Crystal  Case  Functional  Remark  IR intensity per cell with the field normal to the surface [km/mol]
(101) surface of α-cristobalite SiO$_2$ with 4.9 Q³ silanols/nm²  band of the Si-O stretch of OH bonded to Si (the lower in wavenumber of 2 such; 2 modes per cell) at the reacting site after the step O-SiMe3* + Sn(NMe2)4 → O-Sn(NMe2)3* + SiMe3(NMe2) (earlier: SiMe3(NMe2) binds at O-H and loses NMe2 as HNMe2), 1.6 nm² surface cell  DFT (PBEsol)  not checked against measurements; the product may have lower forms  45
amorphous InGaZnO$_4$ surface with 6.9 OH groups per nm²  band of the antisymmetric deformation of CH3 bonded to C (6 modes per cell) at the reacting site before the step O-H* + O-SiH2(NHtBu)* → (O)2SiH2* + tBuNH2 (earlier: SiH2(NHtBu)2 binds at O-H and loses NHtBu as tBuNH2), 1.2 nm² surface cell  DFT (PBEsol)  not checked against measurements; one small patch, and a learned potential made the glass  12
(2×1) reconstruction of clean Si(001)  band of the bend of SiH bonded to three Si (2 modes per cell) at the reacting site after the step Ge2H6(g) → Ge2H5* + H* (at neighbouring atoms of two dimers in one row (bare Si and bare Ge)), 2.4 nm² surface cell  rev-vdW-DF2  not checked against measurements; the product may have lower forms  0.2
β-Si$_3$N$_4$(0001) functionalized with NH$_2$ at 6.0/nm² and NH at 6.0/nm²  band of the wag of NH2 bonded to Ru and Si (one mode per cell) at the reacting site after the step Ru(dmbd)(CO)3 → Ru(dmbd)(CO)2* + CO (dmbd = 2,3-dimethylbutadiene), 1.5 nm² surface cell  r2SCAN+rVV10  not checked against measurements; the product may have lower forms  68